{"compound": "Ba2 Sr7", "space_group": "P-3m1, No. 164", "system": "neutral vacant strontium site (VSr) (next to 3 Ba and 5 Sr), 36 atoms/cell", "method": "PBEsol", "average DOS within approximately ±0.4 eV of the Fermi level [states/eV per atom]": 1.410}
{"compound": "In3 N4 Y1", "space_group": "Pm-3m, No. 221", "system": "neutral indium on the yttrium site (InY), 32 atoms/cell", "method": "r²SCAN", "average DOS within approximately ±0.4 eV of the Fermi level [states/eV per atom]": 0.156}
{"compound": "BaMgAgGe2", "space_group": "I-4m2", "system": "As substituting for Ge, 1 in 10", "method": "BEEF-vdW", "average DOS within approximately ±0.4 eV of the Fermi level [states/eV per atom]": 0.270}
{"compound": "Ga1 Ir3 Si4 Y2", "space_group": "C222, No. 21", "system": "tin atom occupying a silicon lattice site (SnSi) (site 3 of 3), 1 out of 12", "method": "r²SCAN", "average DOS within approximately ±0.4 eV of the Fermi level [states/eV per atom]": 0.425}
{"compound": "Al2 Ga2 Ir3 Pt1 Zr4", "space_group": "Imm2, No. 44", "method": "r²SCAN", "average DOS within approximately ±0.4 eV of the Fermi level [states/eV per atom]": 0.501}
{"compound": "NiAs-type IrSn", "space_group": "P6_3/mmc, No. 194", "method": "r²SCAN+D3(BJ)-ATM", "average DOS within approximately ±0.4 eV of the Fermi level [states/eV per atom]": 0.390}
{"compound": "Sc3 Te4", "space_group": "Pbam, No. 55", "system": "neutral interstitial tellurium (Te(i)), 28 atoms/cell", "method": "r²SCAN", "average DOS within approximately ±0.4 eV of the Fermi level [states/eV per atom]": 0.257}
{"compound": "Sc3CoPd2", "space_group": "P4/mmm", "method": "r²SCAN", "average DOS within approximately ±0.4 eV of the Fermi level [states/eV per atom]": 0.539, "spin polarization P close to the Fermi level [%]": 10.33, "maximum local spin moment [μ_B]": 1.453}
{"compound": "Al2 In1 N4 Ti1", "space_group": "Pm, No. 6", "method": "mBEEF", "average DOS within approximately ±0.4 eV of the Fermi level [states/eV per atom]": 0.267, "spin polarization P close to the Fermi level [%]": 58.76, "maximum local spin moment [μ_B]": 0.568}
{"compound": "delta-WN", "space_group": "P-6m2", "method": "r²SCAN-L", "average DOS within approximately ±0.4 eV of the Fermi level [states/eV per atom]": 0.533}
{"compound": "P3 Ti5", "space_group": "P6_3/mcm, No. 193", "method": "TM", "average DOS within approximately ±0.4 eV of the Fermi level [states/eV per atom]": 0.836}
{"compound": "Ni1 P2", "space_group": "Pnnm, No. 58", "system": "copper atom occupying a nickel lattice site (CuNi), 1 out of 8", "method": "HSE06", "average DOS within approximately ±0.4 eV of the Fermi level [states/eV per atom]": 0.198}
{"compound": "Sr1 Y3 Zn4", "space_group": "P4/mmm, No. 123", "method": "HSE12s", "average DOS within approximately ±0.4 eV of the Fermi level [states/eV per atom]": 0.630}
{"compound": "BaYMn4P4", "space_group": "P4/mmm", "system": "Se substituting for P (4-fold site), 1 in 16", "method": "r²SCAN+rVV10", "average DOS within approximately ±0.4 eV of the Fermi level [states/eV per atom]": 0.454, "spin polarization P close to the Fermi level [%]": 10.30, "total magnetization of the cell [μ_B]": 34.73, "maximum local spin moment [μ_B]": 2.527}
{"compound": "TiNb2Mo5", "space_group": "I4/mmm", "system": "Cr substituting for Mo (next to 2 Mo, 4 Nb and 2 Ti), 10% Cr", "method": "r²SCAN", "remark": "doubtful: the k-mesh, or the interpolation on it, may be too coarse", "average DOS within approximately ±0.4 eV of the Fermi level [states/eV per atom]": 0.814}
{"compound": "Al4 Pt4 Sr3", "space_group": "I-42m, No. 121", "system": "germanium atom occupying an aluminum lattice site (GeAl), 1 out of 12", "method": "HISS", "average DOS within approximately ±0.4 eV of the Fermi level [states/eV per atom]": 0.319}
{"compound": "Mo5 Nb1 Pt2", "space_group": "P-4m2, No. 115", "method": "r²SCAN", "average DOS within approximately ±0.4 eV of the Fermi level [states/eV per atom]": 1.015}
{"compound": "Au7 Bi1", "space_group": "Fm-3m, No. 225", "system": "neutral gold on the bismuth site (AuBi), 32 atoms/cell", "method": "PBEsol", "average DOS within approximately ±0.4 eV of the Fermi level [states/eV per atom]": 0.299}
{"compound": "La2Ir4InAs3", "space_group": "P-4m2", "system": "neutral As interstitial, 30-atom cell", "method": "PBEsol", "average DOS within approximately ±0.4 eV of the Fermi level [states/eV per atom]": 0.531}
{"compound": "Mo1 S2 Ta1 Te2", "space_group": "P3m1, No. 156", "system": "chlorine atom occupying a sulfur lattice site (ClS) (site 2 of 4), 1 out of 12", "method": "r²SCAN+rVV10", "average DOS within approximately ±0.4 eV of the Fermi level [states/eV per atom]": 0.464, "spin polarization P close to the Fermi level [%]": 2.72, "total magnetization of the cell [μ_B]": 0.279, "maximum local spin moment [μ_B]": 0.339}
{"compound": "L12 Ni3Sn", "method": "optB86b-vdW", "average DOS within approximately ±0.4 eV of the Fermi level [states/eV per atom]": 0.851}
{"compound": "A15 Mo3Al", "space_group": "Pm-3n", "system": "In substituting for Al, 25% In", "method": "r²SCAN+rVV10", "average DOS within approximately ±0.4 eV of the Fermi level [states/eV per atom]": 0.442}
{"compound": "MgY2Cu2", "space_group": "P4/mbm", "system": "neutral Mg-on-Y antisite, 30-atom cell", "method": "r²SCAN", "average DOS within approximately ±0.4 eV of the Fermi level [states/eV per atom]": 0.790}
{"compound": "MoPt9Cu2", "space_group": "P4/mmm", "system": "neutral Mo vacancy, 48-atom cell", "method": "r²SCAN", "average DOS within approximately ±0.4 eV of the Fermi level [states/eV per atom]": 0.911}